DFT results

We ran HSE06 hybrid DFT on an N atom (bonded to 2 Si at 1.70 to 1.72 Å and 1 Al at 1.85 Å; 1.0 Å into the amorphous Si3N4 from the interface at the metal face (0001) of Al0.25Ga0.75N) in a stack of Si$_3$N$_4$/Al$_{0.25}$Ga$_{0.75}$N structure with polar interfaces (remark: one small model of the interface) and found that its IAO-derived net atomic charge q(N) in the ground state is -1.13 e.

We ran PBE0-D3(BJ) on the gas-phase reaction SiH3OCH3 → SiH3O + CH3 (remark: not checked against measurements) and found that its molar reaction enthalpy at 298 K is 377.0 kJ mol⁻¹ and its reaction entropy change, ΔS$_r$, at 298 K and 1 bar is 150 J/(mol K).